{"formula": "monoclinic Al1 Nb1 Ta1 W5", "sg": "Pm", "xc": "MACE-MPA-0 (machine-learned potential)", "volume per atom [Å^3/atom]": 16.3}
{"formula": "Ti2MnS6", "sg": "C2/m", "xc": "r2SCAN+rVV10", "volume per atom [Å^3/atom]": 19.0}
{"formula": "orthorhombic Ga2 Hf5 O2 Zr1", "sg": "Amm2", "xc": "DFT (r2SCAN)", "volume per atom [Å^3/atom]": 16.3}
{"formula": "tetragonal La4 Se5 Sr1", "sg": "I4/mmm", "xc": "PET-OMat-S (machine-learned potential)", "volume per atom [Å^3/atom]": 28.8}
{"formula": "FeCo4", "sg": "I4/m", "xc": "DFT-PBEsol", "volume per atom [Å^3/atom]": 10.7}
{"formula": "orthorhombic Cd5 Pb1 Se2 Sn4 Te8", "sg": "Amm2", "xc": "DFT-PBEsol", "volume per atom [Å^3/atom]": 28.4}
{"formula": "orthorhombic Cl5 Cs2 Ir1 O1", "sg": "Cmcm", "xc": "DFT-PBEsol", "volume per atom [Å^3/atom]": 27.7}
{"formula": "AgZnPS3O", "sg": "P1", "xc": "hybrid DFT (HSE06)", "volume per atom [Å^3/atom]": 20.8}